DFT results

Nb2Ta2CN3 (Pm, monoclinic)
functional: DFT (PBEsol)
calculated band-gap energy: 0.00 eV

Mg2In2O5 (R3m, rhombohedral)
functional: hybrid DFT (HSE06)
calculated band-gap energy: 2.95 eV